crystal	symmetry	case	method	remark	result
La2SiAs	Cmcm, #63	-	r²SCAN+rVV10	-	E_form -1.3 eV per atom
Ni2Ge	P63/mmc	(11-20) surface	r2SCAN meta-GGA	-	oxygen adsorption energy calculated with the r²SCAN functional 0.32 eV; nitrogen adsorption energy calculated with the r²SCAN functional 0.48 eV; E_ads(N) − E_ads(O) (r2SCAN) 0.165 eV
Pr7P5Te	Cmcm, #63	-	r2SCAN meta-GGA	-	modulus of rigidity (G) 37 GPa; modulus of elasticity 93 GPa
Co3MnSi4	R3, #146	-	r2SCAN meta-GGA	-	formation energy of the most stable exchange antisite pair 0.09 eV
OsNb2B2(1 0 1) surface	P4/mnc, #128	-	r2SCAN meta-GGA	on (101), O next to Nb, H to Nb and Os	r2SCAN activation energy for dissociation of adsorbed H2O 0.37 eV; energy of dissociatively adsorbed H2O with adjacent fragments, using the r²SCAN functional -1.99 eV; E_TS(H2O dissociation, r²SCAN) -0.64 eV
Bi16TiO40S7(1 0 0) surface	P1, #1	-	r2SCAN meta-GGA	may be polar	γ_surf 0.5 J/m2
Ta2PbO6	Pnma, #62	-	the study of doping limits (r²SCAN, against HSE06's band edges)	-	n-type doping limit (E_CBM − E_F) 0.70 eV; p-type doping limit above the VBM 0.98 eV
Al2CuMg(1 7 0) surface	Cmcm, #63	-	r2SCAN meta-GGA	-	WF 3.8 eV
BiGa2La5	I4/mcm, #140	-	r²SCAN+rVV10	-	modulus of rigidity (G) 23 GPa; modulus of elasticity 58 GPa
FeLaB	P4/nmm, #129	-	r2SCAN meta-GGA	-	calculated density 6.13 g cm⁻³; E_compound − E_competing phases 35 meV per atom; cohesive energy 5.15 eV per atom; Fermi-level density of states 0.33 per eV per atom
Ru2WMg(1 1 0) surface	Fm-3m, #225	-	r2SCAN meta-GGA	-	WF 4.5 eV
Al2Pd5Y(1 1 6) surface	I4/mmm, #139	-	r2SCAN meta-GGA	-	WF 4.2 eV
Zr2N(0001) surface	P-3m1, #164	-	r2SCAN meta-GGA	-	γ_surf 1.9 J/m2
Gd2Co2AlC	Immm	-	r2SCAN meta-GGA	-	calculated density 7.48 g cm⁻³; E_compound − E_competing phases 13 meV per atom; cohesive energy 5.12 eV per atom; Fermi-level density of states 0.52 per eV per atom
SnCaBa	Pnma, #62	-	G0W0 with spin-orbit coupling	-	calculated band-gap energy 0.7 eV
CdZnSe2	I-42d	(103) surface	r2SCAN meta-GGA	-	γ_surf 0.6 J/m2
CaV3O6	Immm	-	r2SCAN meta-GGA	-	E_form -2.7 eV per atom
Cs24Pr7ScO24	Cm	-	r²SCAN0	4f levels left out	calculated band-gap energy 4.2 eV
Sn2P2S6	R-3	-	DD-r²SCANH with spin-orbit coupling	-	calculated band-gap energy 2.2 eV
WTi3	P21/m, #11	-	r2SCAN meta-GGA	-	atomic volume 17 Å3/atom
Mg3Te2Se	Cc, #9	hydrogen in an interstitial position	the study of a defect (r²SCAN+rVV10, against HSE06's band edges)	-	defect formation energy (DFE) with E_F at the center of the band gap, under defect-favoring growth conditions 1.81 eV
Zr2Fe3Al	P63/mmc	(10-11) surface	r²SCAN+rVV10	-	γ_surf 2.6 J/m2
GeI4	P21/c	-	r2SCAN meta-GGA	-	r2SCAN high-frequency relative permittivity 4.31
Pt5Ba2Ge3(1 0 0) surface	Ibam, #72	-	RPBE	on (100), next to Ba and Pt	activation barrier E_a for O2(ads) dissociation calculated with the RPBE functional 0.387 eV; E_ads(dissociated O2, adjacent fragments, RPBE) -4.24 eV; RPBE energy of the O2 dissociation transition state relative to the gas-phase molecule and clean surface -2.04 eV